Calculations on ZnLaYAl (F-43m) with DFT-LDA yield an E_form of -0.33 eV/atom.

With hybrid DFT (HSE06), we obtain for monoclinic CsAg2TlCl4 (P2/m) (using the CsK2TlCl4 cell parameters) a calculated minimum direct band gap of 3.946 eV.

Calculations on monoclinic ordered SrGa1.5Al0.5 (Cm) with DFT (PBEsol) yield a bulk resistivity at room temperature of 30.3 micro-ohm cm.

Calculations on hexagonal ScZn2Al3 (P6/mmm) with DFT (r2SCAN) (remark: without LO-TO splitting) yield a highest phonon wavenumber at q = 0 (without LO–TO splitting) of 454 1/cm.

With WC, we obtain for KCs4CuO2Se (P4/mmm) (remark: doubtful: it includes the strain energy of another functional's geometry) an E_form of -1.06 eV/atom.

With DFT (PBEsol), we obtain for tetragonal HfPdNi2Ge2 (P4mm) (ε_biax = +3% in the (001) plane, all other strains zero) a ΔE vs. the undeformed cell of 23.82 meV/atom and a direction-averaged in-plane stress σ_ip (positive for tension) of 8.241 GPa.

With DFT (PBEsol), we obtain for tetragonal NaMnSe2 (I-4m2) a softest optical mode frequency at q = 0 (negative if unstable) of 65.72 1/cm.

Calculations on orthorhombic V3Nb3Pt2 (Pmm2) with MACE-MPA-0 (machine-learned potential) yield a mean atomic volume of 15.9 Å3/atom.

Calculations on orthorhombic ordered WSi0.5Ge0.5 (Cmmm) (using the Ti2SiGe cell parameters) with HSE12 yield a density of states N(E) averaged over approximately E_F ± 0.2 eV of 0.541 states/eV per atom and an average v_F of 7.486 10⁵ m/s.

Calculations on cubic VCoSi (F-43m) with DFT (PBEsol) (remark: doubtful) yield a static relative permittivity of 42.5.

With TM, we obtain for CaMgCu (I4mm) an E_form of 0.04 eV/atom.

With DFT (r2SCAN), we obtain for rhombohedral PdPtBr6 (R-3) (using the NiPtBr6 cell parameters) (remark: doubtful: a missing or small moment may come from starting with too little spin, or none) a softest optical mode frequency at q = 0 (negative if unstable) of 58.84 1/cm.